When CH3CH2OH(ads) → CH2CH2OH(ads) + H(ads) on MeCp-covered Ir(111) (1.9 MeCp/nm²) (surface cell area 1.61 nm²) is calculated with optB88-vdW//rev-vdW-DF2 (remark: the same calculation in rev-vdW-DF2 missed its lab check on clean surfaces' barriers), the activation energy from the adsorbed reactant is 0.96 eV and the reverse reaction barrier with respect to separately adsorbed products is 1.01 eV.

We ran rev-vdW-DF2 on CH2C(CH)CH2* → CH2C(CH)CH* + H* on Al/Ru-terminated RuAl(110) (remark: this method missed its lab check) and found that its activation energy from the adsorbed reactant is 0.59 eV.

We ran optB88-vdW//rev-vdW-DF2 on the H2O* → OH* + H* step on an Rh(111) slab with 2.5 Me-amd per nm² already adsorbed (1.57 nm² cell, Me-amd: N,N'-dimethylacetamidinate) (remark: the same calculation in rev-vdW-DF2 missed its lab check on clean surfaces' barriers) and found that its activation energy from the adsorbed reactant is 0.92 eV and its reverse reaction barrier with respect to separately adsorbed products is 0.86 eV.

We ran optB88-vdW//rev-vdW-DF2 on the reaction HfH(NH2)CpCl* → HfHCpCl* + NH2* on Hf/N-terminated HfN(100) (remark: the same calculation in rev-vdW-DF2 missed its lab check) and found that its activation energy from the adsorbed reactant is 0.86 eV.

We ran rev-vdW-DF2 on the elementary step *CH3CH2CHC → *CH3CHCHC + *H on tetragonal-phase MoSi2(110) with mixed Mo/Si termination (remark: this method missed its lab check) and found that its activation energy from the adsorbed reactant is 0.61 eV.

When the reaction cyclo[CH2CH2CH2CH2CH2CH]* → cyclo[CH2CH2CH2CH2CHCH]* + H* on Si-terminated Mo5Si3(110) is calculated with r2SCAN+rVV10//rev-vdW-DF2 (remark: the same calculation in rev-vdW-DF2 missed its lab check; the barrier may be too low, as DFT didn't follow the whole path), the activation energy from the adsorbed reactant is 1.16 eV.

When H abstraction from CH3OH* forming CH3O* and H* on Ru(0001) functionalized with 2.5 acac per nm² (1.59 nm² cell, acac: acetylacetonate) is calculated with rev-vdW-DF2 (remark: this method missed its lab check on clean surfaces' barriers), the activation energy from the adsorbed reactant is 0.60 eV and the reverse reaction barrier with respect to separately adsorbed products is 1.06 eV.

We ran RPBE//rev-vdW-DF2 on the decomposition of surface-bound COOH to surface-bound CO and OH on aluminum-terminated Ni2Al3(10-11) and found that its activation energy from the adsorbed reactant is 0.67 eV.

When CHN(C)CHCHN(a) → CHCHN(a) + CHNC(a), CoSi2(110), Co/Si termination is calculated with RPBE//rev-vdW-DF2 (remark: the surface itself rearranges; the barrier may be far too high, as the path may not begin at the reactant's lowest pose), the activation energy from the adsorbed reactant is 0.47 eV.

When the dissociation of adsorbed H2O2 into adsorbed OOH and H on Cl-precovered Mo(110) (8.9 Cl atoms per nm²) (surface cell area 1.12 nm²) is calculated with rev-vdW-DF2 (remark: this method missed its lab check on clean surfaces' barriers; an adsorbed state may be short-lived; only a state on top of the layer, and a chemisorbed one may have been missed; only an estimate, as no saddle converged; a reactant or product has no intact minimum), the activation energy from the adsorbed reactant is 0.94 eV.

We ran r2SCAN+rVV10//rev-vdW-DF2 on the reaction AlH(CH3)2* → AlH(CH3)* + CH3* on Al/Ir-terminated IrAl(110) precovered with 2.9 PF3 per nm² (1.02 nm² cell) (remark: the same calculation in rev-vdW-DF2 missed its lab check on clean surfaces' barriers; a bond is so stretched that an adsorbate may be little more than its pieces; the layer rearranges into a higher form than its reference, and a lower one may exist) and found that its activation energy from the adsorbed reactant is 0.34 eV and its reverse reaction barrier with respect to separately adsorbed products is 0.77 eV.

When the reaction SiH3N(CH3)2* → SiH2N(CH3)2* + H* on Si-terminated Mo3Si(110) precovered with 8.9 Cl per nm² (1.35 nm² cell) is calculated with r2SCAN+rVV10//rev-vdW-DF2 (remark: the same calculation in rev-vdW-DF2 missed its lab check on clean surfaces' barriers; the layer rearranges into a higher form than its reference, and a lower one may exist), the activation energy from the adsorbed reactant is 1.69 eV and the transition-state energy relative to the gas-phase reactant is 1.17 eV.

When the reaction Al(hfac)Cl2* → Al(hfac)Cl* + Cl* on Al/Cu-terminated θ-CuAl2(101) (hfac: hexafluoroacetylacetonate) is calculated with optB88-vdW//rev-vdW-DF2 (remark: the same calculation in rev-vdW-DF2 missed its lab check; the surface itself rearranges; an earlier saddle may be higher), the activation energy from the adsorbed reactant is 0.32 eV.

We ran r2SCAN+rVV10//rev-vdW-DF2 on the reaction CHCHCHCHCCHCH* → CHCHCHCHC* + C2H2* on Al/Cu-terminated η2-CuAl(001) (axes b < c < a) (remark: the same calculation in rev-vdW-DF2 missed its lab check; the surface itself rearranges; only an estimate, as no saddle converged) and found that its activation energy from the adsorbed reactant is 1.77 eV.

When the loss of one H atom from adsorbed HCOOH to the Pt(111) surface, leaving HCOO* and H* is calculated with optB88-vdW//rev-vdW-DF2 (remark: the same calculation in rev-vdW-DF2 missed its lab check), the activation energy from the adsorbed reactant is 0.52 eV and the transition-state energy relative to the gas-phase reactant is -0.12 eV.

When the elementary step CH3I* → CH3* + I* on the Si-terminated ZrSi2(021) surface, axes c < a < b is calculated with optB88-vdW//rev-vdW-DF2 (remark: the same calculation in rev-vdW-DF2 missed its lab check), the activation energy from the adsorbed reactant is 0.70 eV and the transition-state energy relative to the gas-phase reactant is -0.06 eV.

We ran rev-vdW-DF2 on AlCl3(ads) → AlCl2(ads) + Cl(ads) on Al-terminated D023-ZrAl3(110) (remark: this method missed its lab check) and found that its activation energy from the adsorbed reactant is 0.14 eV and its transition-state energy relative to the gas-phase reactant is -2.07 eV.

When the reaction Al(N(CH3)2)* → Al* + N(CH3)2* on Al/Rh-terminated RhAl(110) precovered with 5.9 P per nm² (surface cell area 1.01 nm²) is calculated with optB88-vdW//rev-vdW-DF2 (remark: the same calculation in rev-vdW-DF2 missed its lab check on clean surfaces' barriers; the surface itself rearranges; the barrier may be too high, as the path starts above the reactants' lowest state), the activation energy from the adsorbed reactant is 1.48 eV and the reverse reaction barrier with respect to separately adsorbed products is 0.44 eV.

When Si3H8* → SiH3SiH2SiH2* + H* on Si-terminated TaSi2(10-12) with 11.8 Si/nm² preadsorbed (surface cell area 1.53 nm²) is calculated with r2SCAN+rVV10//rev-vdW-DF2 (remark: the same calculation in rev-vdW-DF2 missed its lab check on clean surfaces' barriers), the activation energy from the adsorbed reactant is 0.47 eV, the reverse reaction barrier with respect to separately adsorbed products is 1.90 eV and the transition-state energy relative to the gas-phase reactant is -0.15 eV.

When AlH2(CH2CHCH2)_ads → AlH(CH2CHCH2)_ads + H_ads on aluminum-terminated NiAl(100) is calculated with rev-vdW-DF2 (remark: this method missed its lab check), the activation energy from the adsorbed reactant is 0.45 eV and the transition-state energy relative to the gas-phase reactant is -2.83 eV.

We ran r2SCAN+rVV10//rev-vdW-DF2 on the dissociation of adsorbed SiH3Cl into adsorbed SiH3 and Cl on the Si-terminated C54-TiSi2(111) surface precovered with 4.4 CH3CH(CH3)O/nm² (surface cell area 1.36 nm²) (remark: the same calculation in rev-vdW-DF2 missed its lab check on clean surfaces' barriers; the surface itself rearranges; the layer rearranges into a lower form than its reference; an adsorbed state may be short-lived; the layer has a lower arrangement that the search missed; the saddle has no imaginary mode on a rigid slab; counts from the reactant's rearranged layer; the top may be too high, as its layer is in a higher form than the reactant's; the search may have missed a lower arrangement of the layer; further bonds break past the saddle) and found that its activation energy from the adsorbed reactant is 0.87 eV.

We ran r2SCAN+rVV10//rev-vdW-DF2 on the reaction HF* → F* + H* on Si-terminated MnP-type RhSi(011) (axes b < a < c) precovered with 10.1 F per nm² (surface cell area 1.58 nm²) (remark: the same calculation in rev-vdW-DF2 missed its lab check on clean surfaces' barriers; the surface itself rearranges; the layer rearranges into a lower form than its reference; the layer has a lower arrangement that the search missed; counts from the reactant's rearranged layer; the top may be too high, as its layer is in a higher form than the reactant's; may include a further rebuilding of the surface) and found that its activation energy from the adsorbed reactant is 0.49 eV.

We ran optB88-vdW//rev-vdW-DF2 on the reaction Ti(N(CH3)2)2Cl2* → Ti(N(CH3)2)2Cl* + Cl* on Al-terminated Al3Ti(110) precovered with 5.0 C2H5 per nm² (1.4 nm² cell) (remark: the same calculation in rev-vdW-DF2 missed its lab check on clean surfaces' barriers; only an estimate, as no saddle converged) and found that its activation energy from the adsorbed reactant is 0.99 eV and its transition-state energy relative to the gas-phase reactant is 0.25 eV.